First-principles data

LDA run on α-PbO2-type MgH2, relaxed from Pca21 (remark: doubtful: it includes the strain energy of another functional's geometry) finished: enthalpy of formation = -0.31 eV per atom [measured: MgH2 (P42/mnm): formation enthalpy = -75.3 kJ/mol (298.15 K)]
MACE-MPA-0 (machine-learned potential) run on Tl4Cl3Br in Pmmm finished: enthalpy of formation = -1.05 eV per atom
PBEsol run on Zr2TiN2O in I4/mmm finished: enthalpy of formation = -2.11 eV per atom
rev-vdW-DF2 run on W3SnSe8 in Pmm2 finished: enthalpy of formation = -0.27 eV per atom
SevenNet-l3i5 (machine-learned potential) run on FeNi in Pmmn (remark: doubtful: it relaxed to a cell whose proportions differ from the given one's by over 8%) finished: enthalpy of formation = -0.06 eV per atom
WC run on MnHfSi in P63/mmc (remark: doubtful) finished: enthalpy of formation = -0.46 eV per atom
revPBE+D3(BJ) run on CsBaSb4 in Pm finished: enthalpy of formation = -0.43 eV per atom
r²SCAN run on WRe2SnTe8 in Pm (remark: doubtful: it includes the strain energy of another functional's geometry) finished: enthalpy of formation = 0.09 eV per atom
WC run on GaAlO3 in R3c (remark: doubtful: it includes the strain energy of another functional's geometry) finished: enthalpy of formation = -2.56 eV per atom
PBE run on SnSi4C5 in Imm2 finished: enthalpy of formation = -0.01 eV per atom
r2SCAN+rVV10 run on In7GaWSe7 in P3m1 finished: enthalpy of formation = -0.29 eV per atom
PBEsol run on Fe3PtCo2 in P4/mmm (remark: doubtful: it includes the strain energy of another functional's geometry) finished: enthalpy of formation = -0.05 eV per atom
rev-vdW-DF2 run on ReAsF in P-6m2 finished: enthalpy of formation = -0.11 eV per atom
PW91 run on GeSn3O8 in Cmmm (remark: doubtful: it includes the strain energy of another functional's geometry) finished: enthalpy of formation = -1.64 eV per atom
PBEsol run on HgSi4 in Fmmm finished: enthalpy of formation = 0.28 eV per atom
BLYP run on YGe2 in P6/mmm finished: enthalpy of formation = -0.39 eV per atom
PBEsol run on Nb3P in I-42m finished: enthalpy of formation = -0.68 eV per atom
LDA run on AgCuMn2P2 in Pmm2 (remark: doubtful: it includes the strain energy of another functional's geometry) finished: enthalpy of formation = -0.02 eV per atom
SCAN run on Al7N2P3As2 in Imm2 (remark: doubtful: it includes the strain energy of another functional's geometry) finished: enthalpy of formation = -0.71 eV per atom
MACE-MPA-0 (machine-learned potential) run on Ni4AgCuSn2 in R-3m finished: enthalpy of formation = -0.09 eV per atom
r²SCAN run on TaVCN in P-6 finished: enthalpy of formation = -0.70 eV per atom
PET-OMat-S (machine-learned potential) run on Pt3Ag2Cu7 in P-4m2 finished: enthalpy of formation = -0.07 eV per atom
PBE run on MoReTe4 in P-6m2 (remark: doubtful: it includes the strain energy of another functional's geometry) finished: enthalpy of formation = 0.09 eV per atom
r²SCAN run on CoFe in R-3m (remark: doubtful: it includes the strain energy of another functional's geometry) finished: enthalpy of formation = 0.03 eV per atom
rSCAN run on AuZnAl in F-43m finished: enthalpy of formation = -0.30 eV per atom
r²SCAN run on MgZrS3 in P1 finished: enthalpy of formation = -1.65 eV per atom
r2SCAN+rVV10 run on RuNi2Cu in R3m (remark: doubtful: it includes the strain energy of another functional's geometry) finished: enthalpy of formation = 0.17 eV per atom
PBEsol run on Hf5Zr2C7 in C2/m finished: enthalpy of formation = -1.00 eV per atom
PBE run on CaAu2ZrSe4 in I-4m2 finished: enthalpy of formation = -0.78 eV per atom
r2SCAN+D3(BJ) run on Ca2LuTaO6 in P4/mmm finished: enthalpy of formation = -3.23 eV per atom
LDA run on Ba2LiScO4 in P4/mmm (remark: doubtful: it includes the strain energy of another functional's geometry) finished: enthalpy of formation = -3.21 eV per atom
rev-vdW-DF2 run on CdSiSbCl in P3m1 finished: enthalpy of formation = 0.01 eV per atom